We ran scalar-relativistic LDA on a free pair of neutral fluorine and chlorine atoms (lowest state found, impact parameter b = 0, vs. Ecm) (remark: not checked against measurements) and found that its r_min at 1 eV is 1.228 Å, its r_min at 3 eV is 1.182 Å, its r_min at 10 eV is 1.079 Å, its r_min at 30 eV is 0.934 Å, its r_min at 100 eV is 0.745 Å and its r_min at 300 eV is 0.560 Å. When a free pair of neutral fluorine and sulfur atoms (lowest state found, impact parameter b = 0, vs. Ecm) is calculated with scalar-relativistic r²SCAN (remark: not checked against measurements), the r_min at 1 eV is 1.226 Å, the r_min at 3 eV is 1.179 Å, the r_min at 10 eV is 1.076 Å, the r_min at 30 eV is 0.933 Å, the r_min at 100 eV is 0.746 Å and the r_min at 300 eV is 0.554 Å.